{"compound": "LuWO4Cl", "space_group": "P-1", "method": "r2SCAN", "modulus of rigidity [GPa]": 28, "modulus of elasticity in tension [GPa]": 75}
{"compound": "AlB31N32", "space_group": "P-43m, No. 215", "method": "r2SCAN", "modulus of rigidity [GPa]": 377, "modulus of elasticity in tension [GPa]": 851}